* Ti3Mo4 (C2/m), (110) surface, 8.5 Å film: PBE density of states within about 0.2 eV of the Fermi energy 1.284 states/eV per atom
* 21R-SiC (R3m), B substituting for C (site 5 of 7), 4.76% B: PBE (remark: doubtful) net spin magnetization integrated over the cell 0.174 μB, largest on-site spin moment 0.030 μB
* Mg2SnSiO6 (R3), Ga substituting for Sn, 1 in 4: r2SCAN net spin magnetization integrated over the cell 1 μB, largest on-site spin moment 0.107 μB
* half-Heusler NiMnSb (F-43m, #216), (110) face, slab thickness = 6.2 Å: PBEsol E_surf 1.4 J m-2